1. 2H-WS2, La_W: DFT-HSE06 (remark: the carriers may be the host's own; not converged with the cell's size; not checked against measurements) zero-phonon energy for electron capture at a centre of charge 0 1.26 eV, reorganization energy for electron capture by the q = 0 defect 0.02 eV, PL band maximum ħω_max for radiative capture of a CBM electron in charge state 0 1.24 eV, emission FWHM at 300 K for electron capture in charge state 0 0.08 eV
2. alpha-TeO2 (P41212, #92), Cu_i: DD-RSH-CAM (remark: a lower state may be missing; this method missed its lab check on levels) zero-phonon line for hole capture in charge state +1 2.77 eV, relaxation energy for hole capture in charge state +1 1.34 eV, average phonon energy for hole capture in charge state +1 47 meV, classical barrier height Eb for nonradiative h⁺ capture at q = +1 0.39 eV, emission peak energy for radiative hole capture in charge state +1 1.44 eV, PL band width W(300 K) for hole capture by the +1 state 0.70 eV